DFT results

At the r2SCAN on HSE06 geometries level, the Tc_Zr defect in m-zirconium dioxide (charge -3, spin 1, about C1 symmetry, nucleus: Zr with 7 O at 2.13 to 2.30 Å and 1 Tc at 2.71 Å, 2.71 Å from the atom with the most spin) (remark: this charge is never the stable one; the ground state is unsure) shows an atomic spin population (Voronoi partitioning) of -0.081 electrons.
According to r2SCAN on HSE06 geometries, a Si_Hf-W_Hf pair in HfZrO₄ (HZO) (Pc) (polar orthorhombic phase, Hf and Zr in alternate (001) planes, charge -1, spin 3/2, about C1 symmetry, nucleus: O with 1 Si at 1.67 Å and 2 Zr at 2.16 to 2.32 Å, 3.15 Å from the atom with the most spin) (remark: in a test radical the isotropic part was over 25% off the all-electron value) has a ¹⁷O isotropic hyperfine coupling constant of -5.83 MHz and an anisotropic ¹⁷O hyperfine coupling constant b (A∥ = a + 2b) of -1.07 MHz.
At the LAK on r2SCAN geometries level, an O atom (bonded to 1 In and 3 Zn; 3.63 Å from the defect) at interstitial H (charge -1; as a hydroxyl; nearest metals Zn at 2.5 Å, Zn at 2.6 Å, Ga at 2.7 Å, In at 2.7 Å and In at 2.8 Å) in amorphous In-Ga-Zn oxide (In:Ga:Zn = 5:1:6) (remark: such values missed their lab check; a learned potential made the glass; it may ionize in a larger cell; metals trap two of the electrons, and in HSE06 such forms are almost never as stable as charge +1; includes a lasting rearrangement of the glass) shows a ¹⁷O quadrupole coupling constant (C_Q) of 2.75 MHz.
According to r2SCAN+rVV10, polar orthorhombic (Pca21) Hf0.5Zr0.5O2 with Ba on 3.12% of the cation sites and compensating vacancies on 1.56% of the O sites (clamped to the polar phase's (001) plane at -1% biaxial strain, in its own lowest orientation, one quasi-random Zr16Hf15BaO63 cell) (remark: not checked against measurements) has a ΔE relative to the polar Pca2_1 film of 0.0 meV per formula unit.